Simulation summary

According to r2SCAN on HSE06 geometries, interstitial Rh in beta-Si3N4 [P63/m] (charge -2, spin 1/2, about C3h symmetry, nucleus: Si with 4 N at 1.73 to 1.75 Å, 3.08 Å from the atom with the most spin, mean of 6 alike) (remark: this charge is never the stable one) has a Voronoi atomic spin population ρ of 0.003 electrons.

At the HSE06 level, tungsten in an interstitial position (W_i) in ZB gallium monoarsenide (charge +2, spin 1, about C3v symmetry, nucleus: Ga with 4 As at 2.44 to 2.48 Å, 4.72 Å from the atom with the most spin, mean of 6 alike) shows a Voronoi atomic spin population ρ of 0.004 electrons, a Ns↑ − Ns↓ in the atom's PAW sphere of 0.001 electrons and a p-orbital spin population in the atom's PAW sphere of 0.003 electrons.

According to HSE06, a strontium-on-hafnium substitution next to copper in an interstitial position (Sr_Hf–Cu_i) in baddeleyite-type hafnium(IV) oxide (charge +2, spin 1/2, about C1 symmetry, nucleus: Hf with 7 O at 2.03 to 2.26 Å, 3.12 Å from the atom with the most spin) has a Voronoi atomic spin population ρ of -0.004 electrons and an atomic d spin population ρd (PAW sphere) of -0.003 electrons.

According to r2SCAN on HSE06 geometries, interstitial Mn in zinc-blende SiGe [F-43m] (an ordered alloy, charge 0, spin 3/2, about C3v symmetry, nucleus: Si with 4 Ge at 2.39 to 2.48 Å and 1 Mn at 2.45 Å, 2.45 Å from the atom with the most spin, mean of 3 alike) (remark: the ground state is unsure) has a Voronoi atomic spin population ρ of 0.019 electrons.

According to PBEsol on HSE06 geometries, a nitrogen-on-oxygen substitution next to hydrogen in an interstitial position (N_O–H_i) in hexagonal lanthanum sesquioxide (charge -1, spin 1/2, on the O site with 6 La at a mean 2.73 Å, about C3v symmetry, nucleus: La with 7 O at 2.33 to 2.75 Å, 5.87 Å from the atom with the most spin, mean of 3 alike) (remark: this charge is never the stable one) has a Voronoi atomic spin population ρ of 0.005 electrons.

According to DD-PBE0 on HSE06 geometries, a magnesium-on-gallium substitution next to a zinc-on-gallium substitution (Mg_Ga–Zn_Ga) in zincblende gallium monophosphide [F-43m, no. 216] (charge -1, spin 1/2, about Cs symmetry, nucleus: P with 2 Ga at 2.32 Å, 1 Zn at 2.36 Å and 1 Mg at 2.52 Å, with the most spin) (remark: probably depends on the cell's size) has a Voronoi atomic spin population ρ of 0.242 electrons.

At the PBEsol on HSE06 geometries level, an aluminum-on-silicon substitution next to a carbon vacancy (Al_Si–V_C) in 3C-carborundum [F-43m, no. 216] (3C polytype, charge 0, spin 1/2, about Cs symmetry, nucleus: Si with 4 C at 1.87 to 1.89 Å, 3.02 Å from the atom with the most spin, mean of 2 alike) (remark: another electronic state than HSE06's) shows a Voronoi atomic spin population ρ of 0.007 electrons.

At the PBEsol on HSE06 geometries level, a manganese-on-magnesium substitution (Mn_Mg) in rocksalt magnesium monoxide (charge +1, spin 2, about D4h symmetry, nucleus: Mn with 6 O at 1.98 to 2.17 Å, part of the defect and with the most spin) shows a Voronoi atomic spin population ρ of 3.594 electrons.

At the PBEsol on HSE06 geometries level, Tc on Ti's site in rutile TiO2 [P42/mnm] (charge -2, spin 3/2, about Cs symmetry, nucleus: Ti with 6 O at 2.00 to 2.03 Å, 3.58 Å from the atom with the most spin) (remark: this charge is never the stable one) shows a Voronoi atomic spin population ρ of 0.428 electrons.

According to r2SCAN on HSE06 geometries, a nitrogen-on-oxygen substitution next to a phosphorus-on-silicon substitution (N_O–P_Si) in zircon-type ZrSiO4 (charge -1, spin 1/2, about C1 symmetry, nucleus: Zr with 8 O at 2.20 to 2.32 Å, with the most spin) (remark: this charge is never the stable one) has a Voronoi atomic spin population ρ of 0.595 electrons.

At the DD-PBE0 on HSE06 geometries level, a niobium-on-zirconium substitution next to an oxygen vacancy (Nb_Zr–V_O) in monoclinic zirconium(IV) oxide (charge 0, spin 1/2, on the O site with 4 Zr at a mean 2.21 Å, about C1 symmetry, nucleus: Zr with 7 O at 2.05 to 2.27 Å, 3.57 Å from the atom with the most spin) shows a Voronoi atomic spin population ρ of 0.003 electrons.

At the HSE06 level, a carbon-on-oxygen substitution next to an yttrium-on-aluminum substitution (C_O–Y_Al) in alpha-aluminum(III) oxide (charge -1, spin 1/2, about C1 symmetry, nucleus: Y with 5 O at 2.07 to 2.29 Å and 1 C at 2.20 Å, part of the defect, 2.2 Å from the atom with the most spin) shows a Voronoi atomic spin population ρ of 0.071 electrons, a Ns↑ − Ns↓ in the atom's PAW sphere of 0.017 electrons, a p-orbital spin population in the atom's PAW sphere of 0.067 electrons, an atomic d spin population ρd (PAW sphere) of 0.071 electrons and a Nf↑ − Nf↓ in the atom's PAW sphere of 0.014 electrons.

According to r2SCAN on HSE06 geometries, a silver-on-gallium substitution (Ag_Ga) in monoclinic gallium sesquioxide (charge 0, spin 1, on the Ga site with 6 O at a mean 2.00 Å, about Cs symmetry, nucleus: Ag with 6 O at 2.08 to 2.18 Å, part of the defect and with the most spin) has a Voronoi atomic spin population ρ of 0.815 electrons.

According to r2SCAN on HSE06 geometries, carbon in an interstitial position (C_i) in germanium-I (at the measured lattice, charge +1, spin 1/2, about C2v symmetry, nucleus: Ge with 4 Ge at 2.39 to 2.45 Å, 3.53 Å from the atom with the most spin, mean of 2 alike) has a Voronoi atomic spin population ρ of 0.040 electrons.

According to DD-PBE0 on HSE06 geometries, a hafnium-on-silicon substitution next to a sulfur-on-oxygen substitution (Hf_Si–S_O) in quartz (silicon(IV) oxide) [P3221, no. 154] (charge +3, spin 1/2, about C1 symmetry, nucleus: Si with 3 O at 1.59 Å and 1 S at 2.34 Å, 2.34 Å from the atom with the most spin) has a Voronoi atomic spin population ρ of -0.002 electrons.

According to r2SCAN on HSE06 geometries, a tungsten-on-hafnium substitution (W_Hf) in hafnium zirconate (HfZrO4) [Pc, no. 7] (polar orthorhombic phase, Hf and Zr in alternate (001) planes, charge -2, spin 1, about C1 symmetry, nucleus: Hf with 7 O at 2.06 to 2.24 Å, 3.29 Å from the atom with the most spin) (remark: this charge is never the stable one) has a Voronoi atomic spin population ρ of 0.025 electrons.